| Compound | Symmetry | System | Theory | Seebeck coefficient at 600 K (doping 1e+18 per cm³) [μV/K] | Seebeck coefficient at 600 K (doping 1e+19 per cm³) [μV/K] | Seebeck coefficient at 600 K (doping 1e+20 per cm³) [μV/K] | Seebeck coefficient at 600 K (doping 1e+21 per cm³) [μV/K] |
|---|---|---|---|---|---|---|---|
| F13RbSb4 | I4/m, No. 87 | CB electrons | r2SCAN with spin–orbit coupling | -706 | -508 | -311 | -123 |